First-principles data

r2SCAN with HSE06 band edges gives interstitial Ru in Si2CN4 (Aea2) (remark: a lower state may be missing) a ZPL of the conduction-band-to-defect transition (initial charge state +1) of 3.40 eV, a reorganisation energy λ for electron capture by a centre of charge +1 of 1.07 eV, an average vibrational quantum for electron capture by a centre of charge +1 of 77 meV, a lower-bound Huang-Rhys factor for capture of an electron by the defect with charge +1 of 13.9, a classical nonradiative multiphonon (NMP) barrier for electron capture in charge state +1 of 1.27 eV and an emission FWHM at room temperature for electron capture in charge state +1 of 0.71 eV. ωB97X-D3(BJ) gives the oxidative addition reaction Co(CH₂CHCH₂)(CO)₂ + CH₄ → CoH(CH₂CHCH₂)(CH₃)(CO)₂ in the gas phase a Hirshfeld charge of Co in the first reactant of -0.01 e, a C–H bond length (reacting bond, second reactant) of 1.10 Å, a Mayer bond order (MBO) of the reactive C–H bond in the second reactant of 1.00 and a Hirshfeld atomic charge q(C) in the second reactant of -0.17 e.